Simulation summary

tetragonal Al<sub>2</sub>ZnRh<sub>4</sub>Sc in P4/mmm by r²SCAN => mean Sc Bader volume 9.0 Å3, mean Rh Bader volume 19.9 Å3, mean Zn Bader volume 10.6 Å3, mean Al Bader volume 6.2 Å3
CaPdGaGe2 in I-4m2 by r²SCAN => mean Ca Bader volume 14.1 Å3, mean Pd Bader volume 21.2 Å3, mean Ga Bader volume 16.6 Å3, mean Ge Bader volume 21.5 Å3
orthorhombic Pd<sub>3</sub>CeK<sub>2</sub>S<sub>6</sub> in Fmmm by r2SCAN+rVV10 => mean K Bader volume 21.2 Å3, mean Ce Bader volume 18.0 Å3, mean Pd Bader volume 19.6 Å3, mean S Bader volume 27.2 Å3
Cs8Au3Br4F in R-3m by r2SCAN+rVV10 => mean Cs Bader volume 40.0 Å3, mean Au Bader volume 48.6 Å3, mean Br Bader volume 48.2 Å3, mean F Bader volume 23.5 Å3